DFT results

Pd3Ta (P21/m, monoclinic), (0 0 1)-oriented surface, 9.0 Å thin film by PET-MAD-S 1.6 (machine-learned potential) => surface energy 1.93 J/m2
Rb2PdF2Cl2 (Pmm2), neutral Cl vacancy, 28-atom cell by HSE06 => theoretical gap between filled and empty levels 2.531 eV, net spin moment of the cell 1 μB, largest spin moment on one atom 0.687 μB
InCuAuTi (F-43m, cubic), (1 1 0)-oriented surface, 4.5 Å thin film by HSE06 => density of states within about 0.2 eV of the Fermi level 0.639 states/eV per atom
CuBS2 (I-42d), Fe substituting for Cu, 1 in 8 by PET-OMat-S (machine-learned potential) => substitution energy 1.11 eV
Ge13Si3 (R3m, rhombohedral), Bi_Ge (site 9 of 13), on 1 of 39 sublattice sites by PET-OMAD-S (machine-learned potential) => substitution energy 1.16 eV
Sr2ZnGeN (P-1), neutral Zn vacancy, 30-atom cell, from the pure elements by r2SCAN+SOC (remark: doubtful: it includes the strain energy of another functional's geometry) => formation energy -0.17 eV
MnCrSe4 (P2/m, monoclinic), isolated sheet, 1 ML by rVV10 => cleavage energy 0.52 J/m2
Zn2SiO4-V (Imma) by BLYP (remark: doubtful: it includes the strain energy of another functional's geometry) => formation energy -2.09 eV/atom; vs experiment: Zn2SiO4 (willemite, R-3): formation enthalpy -2.434 eV/atom (298 K)
NaCaInF6 (P3) by HSE06 => volume 11.8 Å³/atom
TiS3 (P21/m, monoclinic), Rh_S (site 2 of 3), on 1 of 24 sublattice sites by mBEEF => net spin moment of the cell 1 μB, largest spin moment on one atom 0.746 μB
BaSiSe3 (C2/m, monoclinic) by PBEsol => bulk modulus 29 GPa
RuWTaTi (P4mm, tetragonal), (1 1 0)-oriented surface, 4.4 Å thin film by PET-MAD-S 1.6 (machine-learned potential) => surface energy 2.87 J/m2
orthorhombic TiCaO3 (Pnma, orthorhombic), Ta_Ti, on 1 of 8 sublattice sites by PBEsol (remark: doubtful) => net spin moment of the cell 0.162 μB, largest spin moment on one atom 0.021 μB
Pd7Ti (C2/m, monoclinic), Au_Pd (next to 12 Pd), on 1 of 28 sublattice sites by PBEsol (remark: doubtful: it relaxed to a cell whose proportions differ from the given one's by over 8%) => substitution energy -0.14 eV
kotulskite (PdTe) (P63/mmc, hexagonal), Na_Pd, on 1 of 16 sublattice sites by PET-OMat-S (machine-learned potential) => substitution energy -0.12 eV
Sc2CuS, (110) film, about 10 Å thick (on the ordered crystal's own axes) by r2SCAN => theoretical band gap 0.00 eV